Calculated properties

## K5CoPoO2 [P4/mmm, No. 123], tellurium-for-polonium substitution (Te_{Po}), 1 out of 4
B1WC results
calculated maximum bandgap in the neighbourhood of the Fermi energy: 1.877 eV
calculated energy separation between the highest filled and lowest empty states: 1.877 eV
total spin magnetic moment of the cell: 8 μB
maximum spin magnetic moment on a single atom: 1.842 μB